[CCSD(T)//ωB97X-D3(BJ)] gas-phase protolysis MoO2Cl2 + CH3CH(CH3)OH → MoO2(CH3CH(CH3)O)Cl + HCl (remark: the same calculation in ωB97M-V missed its lab check on transition metals' reaction enthalpies): enthalpy of reaction at 298 K = -5.0 kJ mol⁻¹
[HSE06 on r2SCAN geometries] InGaZnO4 in the amorphous phase, O atom (neighbours Ga at 1.86 Å (which has 3 O), Ga at 1.86 Å (4 O), In at 2.33 Å (5 O), Zn at 2.45 Å (5 O); 2.56 Å from the defect) at an O vacancy (charge +1; the missing O was bonded to 2 In and 1 Ga; nearest metals In at 1.7 Å, Ga at 1.9 Å, In at 2.3 Å, Ga at 3.7 Å and Ga at 3.7 Å) (remark: a learned potential made the glass; this form is never the stable one in HSE06): s-orbital spin population in the atom's PAW sphere = 0.006 electrons, p-projected spin density integrated over the atomic PAW sphere = 0.043 electrons
[PBEsol on r2SCAN geometries] elemental ruthenium (P6_3/mmc, no. 194), zinc on a ruthenium site at a coherent twin boundary (CTB) on (10-12) (remark: not checked against measurements; the reference site may not be converged): ΔE_seg (smaller-volume site in the fault plane, negative = segregation favored) = -0.478 eV
[DD-RSH-CAM] rutile SnO2 (P42/mnm), Sc on Sn's site (remark: a lower state may be missing; the carriers may be the host's own; a charge may not be stable; a further charge may be stable; this method missed its lab check): q_max (stable charge states) = 1 e